Task: estimate the PET-MAD-S 1.6 (machine-learned potential) result for Sn2Ge3C [Cm].
Answer: Voigt–Reuss–Hill shear modulus 37.40 GPa, VRH Young's modulus 94.63 GPa, ν (Hill average) 0.265, longitudinal wave speed cL in a polycrystal 4.472 km/s, transverse elastic wave velocity in the polycrystal 2.527 km/s and Debye temperature (elastic) 298.3 K

Task: estimate the MACE-MPA-0 (machine-learned potential) result for Hf1 Si2 Ta1 W1 Zr1 [Pmn21].
Answer: Voigt–Reuss–Hill shear modulus 107.0 GPa, VRH Young's modulus 271.7 GPa, highest zone-center phonon frequency of the computed cell 374.1 cm⁻¹, E_mix (ref. Hf2TaWSi2 and Zr2TaWSi2, both Pmn21) 0.082 meV/atom, ν (Hill average) 0.269 and longitudinal wave speed cL in a polycrystal 5.518 km/s

Q: What does MACE-MPA-0 (machine-learned potential) give for lanthanum lutetium oxide [R-3]?
A: The Voigt–Reuss–Hill shear modulus is 51.53 GPa, the VRH Young's modulus is 135.5 GPa, the elastic stiffness constant C11 is 219.2 GPa, the elastic stiffness constant C12 is 109.9 GPa, the elastic stiffness constant C13 is 80.72 GPa and the elastic stiffness constant C33 is 150.6 GPa.

Q: What does DFT-PBEsol give for clinopyroxene SrCoGe2O6?
A: The Voigt–Reuss–Hill shear modulus is 42.93 GPa, the VRH Young's modulus is 113.7 GPa, the maximum local spin moment is 2.551 μ_B, the ν (Hill average) is 0.324, the longitudinal wave speed cL in a polycrystal is 5.628 km/s and the transverse elastic wave velocity in the polycrystal is 2.872 km/s.

Task: estimate the PET-OMAD-S (machine-learned potential) result for Pt8 Ta1 [I4/mmm].
Answer: Voigt–Reuss–Hill shear modulus 89.51 GPa, VRH Young's modulus 241.2 GPa, elastic stiffness constant C11 393.6 GPa, elastic stiffness constant C12 174.2 GPa, elastic stiffness constant C13 221.9 GPa and elastic stiffness constant C33 349.4 GPa

Q: What does PET-OMAD-S (machine-learned potential) give for In4GaAsSb4 [R3m]?
A: The Voigt–Reuss–Hill shear modulus is 21.48 GPa, the VRH Young's modulus is 55.52 GPa, the elastic stiffness constant C11 is 76.89 GPa, the elastic stiffness constant C12 is 29.72 GPa, the elastic stiffness constant C13 is 25.95 GPa and the elastic stiffness constant C33 is 83.81 GPa.

Q: What does SevenNet-l3i5 (machine-learned potential) give for Co1 Ir1 Rh1 V1 [P2/m]?
A: The Voigt–Reuss–Hill shear modulus is 115.6 GPa, the VRH Young's modulus is 299.6 GPa, the ν (Hill average) is 0.295, the longitudinal wave speed cL in a polycrystal is 5.570 km/s, the transverse elastic wave velocity in the polycrystal is 3.003 km/s and the Debye temperature (elastic) is 423.2 K.

Task: estimate the PET-OMAD-S (machine-learned potential) result for Sc1 Zn2 Zr1 [P4/mmm].
Answer: Voigt–Reuss–Hill shear modulus 40.22 GPa, VRH Young's modulus 105.3 GPa, elastic stiffness constant C11 117.0 GPa, elastic stiffness constant C12 76.22 GPa, elastic stiffness constant C13 81.02 GPa and elastic stiffness constant C33 116.2 GPa

Q: What does PET-OMat-S (machine-learned potential) give for As3 In7 Sb4 [R3m]?
A: The Voigt–Reuss–Hill shear modulus is 19.28 GPa, the VRH Young's modulus is 49.90 GPa, the elastic stiffness constant C11 is 70.03 GPa, the elastic stiffness constant C12 is 28.43 GPa, the elastic stiffness constant C13 is 21.80 GPa and the elastic stiffness constant C33 is 79.03 GPa.

Q: What does SevenNet-0 (machine-learned potential) give for C1 Cr2 La2 Si2 [I4/mmm]?
A: The Voigt–Reuss–Hill shear modulus is 24.87 GPa, the VRH Young's modulus is 64.79 GPa, the elastic stiffness constant C11 is 149.3 GPa, the elastic stiffness constant C12 is 54.12 GPa, the elastic stiffness constant C13 is 38.64 GPa and the elastic stiffness constant C33 is 42.68 GPa.

Q: What does PET-OMat-S (machine-learned potential) give for CaEuFe4Si4 [Cmmm]?
A: The Voigt–Reuss–Hill shear modulus is 60.20 GPa, the VRH Young's modulus is 148.5 GPa, the highest zone-center phonon frequency of the computed cell is 399.1 cm⁻¹, the E_mix (ref. CaFe2Si2 and EuFe2Si2, both I4/mmm) is 0.611 meV/atom, the ν (Hill average) is 0.233 and the longitudinal wave speed cL in a polycrystal is 5.553 km/s.

Task: estimate the PET-OMat-S (machine-learned potential) result for Cd4 Hg1 Se2 Te3 [R3m].
Answer: Voigt–Reuss–Hill shear modulus 13.93 GPa, VRH Young's modulus 37.13 GPa, elastic stiffness constant C11 59.87 GPa, elastic stiffness constant C12 27.47 GPa, elastic stiffness constant C13 23.68 GPa and elastic stiffness constant C33 63.64 GPa